Simulation summary

GaLaRh in P4/nmm, (100) face, t_film = 6.4 Å
functional: r2SCAN
DOS within ~0.2 eV of EF: 0.657 states/eV per atom

Ge2Pd2Tb in I4/mmm, (100) face, t_film = 8.4 Å
functional: PBEsol
DOS within ~0.2 eV of EF: 1.997 states/eV per atom
DOS spin polarization near EF: -71.11 %
largest local spin magnetic moment μ_spin: 5.811 μB

Ag2GaInY4 in R-3m, (11-20) face, t_film = 10.2 Å
functional: HSE06
DOS within ~0.2 eV of EF: 0.518 states/eV per atom

Ta4MoCr in P4/mmm, (110) surface, 11.2 Å film
functional: r2SCAN
DOS within ~0.2 eV of EF: 0.866 states/eV per atom